Calculated properties

| formula | symmetry | system | theory | remark | result |
|---|---|---|---|---|---|
| MgPd₄O₈ | R3̄m | - | r2SCAN+rVV10 | doubtful: the cells may differ in a second way, such as a distortion that only some of them made, so their differences needn't come from the stated change | electronic density of states near the Fermi level (within about 0.4 eV) 0.620 states/eV per atom |
| CaSnTe₂ | P4/mmm | - | DFT (r2SCAN) | - | C33 98.69 GPa; C44 14.77 GPa; Poisson's ratio (Voigt–Reuss–Hill average) 0.249; vL (polycrystal) 3.790 km s⁻¹; isotropic aggregate VS 2.191 km s⁻¹; Debye temperature ΘD from the average sound velocity 226.4 K |
| NiAg₃ | I4/mmm | - | rMS-RPBEl | - | calculated band gap 0.00 eV |
| YPdAl5 | P4/mmm | +0.5% uniaxial strain along [100] | hybrid DFT (HSE06) | - | calculated band gap 0.00 eV |
| Ag₂HgSiSe₂Te₂ | Cm | Cm configuration, 50% heteroatomic pairs | DFT (LDA) | doubtful: it includes the strain energy of another functional's geometry | energy relative to the ordered Fmm2 structure -4.805 meV per atom |
| Ti₃Cr₅ | Im3̄m | - | DFT-PBEsol | doubtful | electronic density of states near the Fermi level (within about 0.2 eV) 1.412 states/eV per atom; spin polarisation in the vicinity of the Fermi level -27.40 %; max. atomic spin moment ms 0.616 μ_B |
| Hf₄C₂GeZn | P6̄m2 | - | DFT (r2SCAN) | - | cell length a 3.279 angstrom; unit cell dimension c 13.81 angstrom; ρ_calc 11.32 g/cm³; mean distance to the closest neighbouring atom 2.427 angstrom |
| Sn6S2PoTe3 | C2/m | +1.5% uniaxial strain along [010] | DFT-PBEsol | - | reflectance at 589 nm 72.36 %; n at 589 nm 3.554; absorption index k at 589 nm 5.540; n at 193 nm 1.268; absorption index k at 193 nm 1.940 |